crystal & space group & case & method & remark & result \\
\hline
trigonal Ga$_{5}$InN$_{5}$Sb & #156 & P$_{\mathrm{N}}$ (site 3 of 5), 1 in 15 & LDA & doubtful: it includes the strain energy of another functional's geometry & substitution energy E$_{sub}$ 1.33 eV \\
calcite-type titanium(III) borate & - & Zr$_{\mathrm{Ti}}$, 1 in 8 & r2SCAN & doubtful: the run may have ended in a false, metastable or unconverged electronic or spin state & near-E$_{F}$ spin polarization 96.28 % \\
Sr2YSbO6 & P21/c & - & r2SCAN & - & mean atomic volume 14.1 Å^3/atom \\
tetragonal sodium zinc arsenate & #82 & - & SevenNet-l3i5 (machine-learned potential) & - & formation energy from the elements -1.51 eV per atom \\
orthorhombic Al$_{5}$CoSc$_{3}$ & #38 & Ni$_{\mathrm{Co}}$, 1 in 4 & r2SCAN & - & density of electronic states g(E) within roughly 0.4 eV on either side of the Fermi level 0.449 states/eV per atom \\
monoclinic AgCNO & #11 & Sb$_{\mathrm{O}}$, 1 in 8 & RS-DDH & - & calculated E$_{gap}$ (HOMO-LUMO) 1.900 eV; total magnetization of the cell 1 Bohr magnetons \\
hexagonal As$_{3}$Ca$_{2}$Pd$_{6}$(10-10) surface & #189 & 12.6 Å film & rev-vdW-DF2 & doubtful: it includes the strain energy of another functional's geometry & surface energy σ 1.04 J m⁻² \\
tetragonal Sb$_{2}$TaTi$_{5}$ & #115 & V$_{\mathrm{Ti}}$ (q = 0) (site 2 of 2), 32-atom cell, from the pure elements & PBEsol & - & formation enthalpy 1.64 eV \\
rhombohedral Ga$_{4}$Mn$_{3}$(0001) surface & #166 & 13.0 Å film & HISS & - & calculated E$_{gap}$ 0.00 eV \\
4H-niobium(IV) selenide & #187 & Te$_{\mathrm{Se}}$ (site 1 of 4), 12.5% Te & LAK & - & density of electronic states g(E) within roughly 0.4 eV on either side of the Fermi level 0.719 states/eV per atom \\
orthorhombic BaCuLaO$_{4}$ & #42 & - & vdW-DF-C09 & - & density of electronic states g(E) within roughly 0.4 eV on either side of the Fermi level 0.281 states/eV per atom \\
triclinic Cd$_{2}$Te$_{3}$Zn & #1 & As$_{\mathrm{Te}}$ (site 6 of 6), 1 in 12 & PET-OMat-S (machine-learned potential) & - & substitution energy E$_{sub}$ 1.06 eV \\